DFT results

According to PBE, Pb2SnTiO6 (space group P4mm) (-3% biaxial strain in the (001) plane) has a lattice constant a of 5.499 Å, a lattice constant c of 4.881 Å, a density of 7.617 g/cm³, a mean distance to the nearest neighbour of 2.039 Å, a shortest distance from Ti to its first shell of neighbours of 1.735 Å and a longest distance from Ti to its first shell of neighbours of 1.735 Å.